First-principles data

Crystal & System & Method & Remark & IAO atomic charge of hafnium in the electronic ground state [e] \\
\hline
amorphous HfO$_{2}$ on an amorphous SiO$_{2}$ substrate & Hf atom (bonded to 1 H at 1.93 Å and 6 O at 1.96 to 2.42 Å; bonded to the added H; 1.4 Å into the amorphous HfO2 from the interface) at interstitial H (charge -1; 3.0 Å into the amorphous HfO2 from the interface) in a stack & HSE06 & one small model of the interface & 1.49 \\